- Fe2Co3Ni3 [Pmmm], +4.5% biaxial strain in the (001) plane: MEAM (force field) ΔE vs. the undeformed cell 27.86 meV atom⁻¹, mean in-plane stress σ$_∥$ (positive = tensile) 7.673 GPa
- Mg3ZnO4 [Pm-3m], +2% biaxial strain in the (001) plane: r²SCAN ΔE vs. the undeformed cell 6.968 meV atom⁻¹, mean in-plane stress σ$_∥$ (positive = tensile) 5.985 GPa
- zinc metastannate [R32, #155], -3.6% biaxial strain in (0001), no Poisson relaxation: SevenNet-l3i5 (machine-learned potential) ΔE vs. the undeformed cell 39.30 meV atom⁻¹, mean in-plane stress σ$_∥$ (positive = tensile) -15.97 GPa
- strontium hafnate [Imma, #74], under uniaxial strain of -0.5% in the [100] direction: PET-MAD-S 1.6 (machine-learned potential) ΔE vs. the undeformed cell 0.267 meV atom⁻¹, uniaxial stress σ (positive in tension) -1.240 GPa
- Hf$_3$ZrO$_8$ [I$\bar{4}$2m, #121], under uniaxial strain of +1% in the [001] direction: GGA-PBEsol ΔE vs. the undeformed cell 0.923 meV atom⁻¹, uniaxial stress σ (positive in tension) 2.981 GPa
- HfSiO4 [P21], -3% biaxial strain in the (001) plane: MACE-MPA-0 (machine-learned potential) ΔE vs. the undeformed cell 2.246 meV atom⁻¹, mean in-plane stress σ$_∥$ (positive = tensile) -0.567 GPa
- Ga$_4$AlAs$_4$Sb [Imm2, #44], uniaxial ε_[001] = -3.6%, ε$_⊥$ = 0: PBE+D4 ΔE vs. the undeformed cell 9.825 meV atom⁻¹, uniaxial stress σ (positive in tension) -3.717 GPa
- TaW$_2$Mo$_3$ [Pm, #6], under uniaxial strain of +0.75% in the [100] direction: PET-MAD-S 1.6 (machine-learned potential) ΔE vs. the undeformed cell 0.693 meV atom⁻¹, uniaxial stress σ (positive in tension) 1.808 GPa